tetragonal (P42/nmc) ZrO2 with Ba on 3.12% of the cation sites and compensating vacancies on 1.56% of the O sites, clamped to the polar phase's (111) plane at +1% biaxial strain, in its own lowest orientation, one quasi-random Zr31BaO63 cell
functional: DFT (LDA)
remark: not checked against measurements; the tetragonal cell is distorted, and is tetragonal only on average
calculated electronic band gap (counting any defect levels): 3.60 eV

amorphous InGaZnO_x (In/Ga/Zn molar ratio 1/1/2), In atom (bonded to 5 O; 3.61 Å from the defect) at interstitial H (charge +1; as a hydroxyl; nearest metals Zn at 2.2 Å, Zn at 2.5 Å, Zn at 2.5 Å, In at 2.7 Å and Zn at 3.1 Å)
functional: HSE06 on r2SCAN geometries
remark: such values missed their lab check, which had only other elements; a learned potential made the glass
C_Q(¹¹⁵In): 171 MHz

rutile SnO2 [#136], substitutional Ti on the Sn site (TiSn), charge +1, spin 1/2, about C2v symmetry, nucleus: Sn with 6 O at 2.02 to 2.20 Å, 2.2 Å from the atom with the most spin, mean of 2 alike
functional: hybrid DFT (HSE06)
remark: the isotropic part lacks core polarization
¹¹⁹Sn isotropic hyperfine parameter: 109 MHz
anisotropic ¹¹⁹Sn hyperfine coupling constant b (A∥ = a + 2b): 5.99 MHz

amorphous InGaZnO4 of low density (5.53 g/cm³), In atom (neighbours O at 2.03, 2.10, 2.12, 2.15 and 2.21 Å; nearest metal Ga at 2.91 Å; 3.0 Å from the defect) at an O vacancy (charge +1; the missing O was bonded to 3 In and 1 Ga; nearest metals Ga at 2.2 Å, In at 2.3 Å, In at 2.4 Å, In at 2.8 Å and In at 3.0 Å)
functional: HSE06 on r2SCAN geometries
remark: a learned potential made the glass; this form is never the stable one in HSE06
local s spin magnetization inside the PAW sphere: -0.001 electrons
n_p↑ − n_p↓ within the atomic PAW sphere: -0.001 electrons
d contribution to the atomic spin moment inside the PAW sphere: 0.000 electrons

the aqueous cleavage of the Ge-Ge bond of GeH2(GeH3)-GeH3 (a cluster model of germanium) by water, 3 further explicit waters, in pure water, direct path with no adduct
functional: r2SCAN-D4/SMD//B3LYP-D4
remark: this method missed its lab check; rough, as its top isn't a saddle; ωB97M-V's barriers for Ge and SiGe are far above those from measured etch rates
Gibbs energy of activation at 25 °C taken as the largest increase from the reactants or any preceding minimum: 170.7 kJ/mol
common logarithm of the transition-state theory (TST) rate per bond per second in pure water at 25 °C: -17.1

amorphous Si2N2O with NH2, OH and NH surface densities of 1.7, 3.4 and 3.4 nm⁻², respectively, etch step (*NH)2(*O)SiF + HF(g) + H2O(g) → (*NH)(*O)SiF2 + *NH2 + H2O(g) (HF breaking the Si-N back bond, with H2O as the proton's relay), before its 1.71 Å bond breaks, the reacting Si has bonded neighbors F at 1.59 Å, O at 1.64 Å and N at 1.69 and 1.71 Å, simulation cell area 1.18 nm²
functional: transition-state theory on r2SCAN+rVV10
remark: this method missed its lab check on barriers; its edge-sharing tetrahedra may be unusually reactive; one patch of a glass that a learned potential made; one site of one small amorphous model; the surface is metastable, as it has a lower form
base-10 logarithm of the first-order rate constant in s⁻¹ for reaction of the adsorbed reactant at 25 °C: -0.9
base-10 logarithm of the first-order rate constant in s⁻¹ for reaction of the adsorbed reactant at 250 °C: 4.3
base-10 logarithm of the first-order rate constant in s⁻¹ for reaction of the adsorbed reactant at 600 °C: 7.0

AlN, Na hopping between interstitial positions, path: the lowest for long-range travel within one plane, charge +1
functional: hybrid DFT (HSE06)
remark: depends on the cell's size; not checked against measurements
lowest principal value of the migration dipole tensor, P_saddle − ⟨P_ground⟩ with the ground state averaged over its orientations (positive when it dilates the lattice): -0.8 eV
ΔP_2 (ΔP_1 ≤ ΔP_2 ≤ ΔP_3), principal values of the saddle-point elastic dipole minus the orientation-averaged ground-state dipole, positive = expansive: -0.6 eV
ΔP_max, largest principal elastic dipole of the transition state after subtracting the orientation-averaged ground-state dipole (positive for dilatation of the crystal): 16.0 eV

a free-standing (011) film of 8 cation layers cut from polar orthorhombic (Pca21) HfO2, polar axis c, with 2 × (F⁻ added on the positive face and O replaced by F on the negative face) per 37 Å² cell
functional: r2SCAN+rVV10
remark: not checked against measurements; it may have no barrier to the lower form; only metastable
eff. coordination no., cation layer 1 from the positive-polarization side: 5.6
eff. coordination no., cation layer 2 from the positive-polarization side: 6.7
eff. coordination no., cation layer 3 from the positive-polarization side: 6.6
eff. coordination no., cation layer 4 from the positive-polarization side: 6.9
eff. coordination no., cation layer 5 from the positive-polarization side: 7.0
eff. coordination no., cation layer 6 from the positive-polarization side: 6.8